amorphous-phase InGaZnO4, O atom (bonded to 1 In and 3 Zn; 3.79 Å from the defect) at an O vacancy holding one H (charge +1; as H on metal; the missing O was bonded to 1 In and 3 Zn; nearest metals Zn at 1.8 Å, Zn at 2.0 Å, In at 2.2 Å, Zn at 2.6 Å and Ga at 3.3 Å)
functional: r2SCAN meta-GGA
remark: such values missed their lab check; a learned potential made the glass; the sign means little, as η is near 1
quadrupole coupling C_Q of ¹⁷O: -2.34 MHz
field-gradient asymmetry η: 0.90